First-principles data

According to DFT-PBEsol, intermetallic Fe2AgMg3 (P4/mmm, no. 123) has an E_form of 0.18 eV atom⁻¹.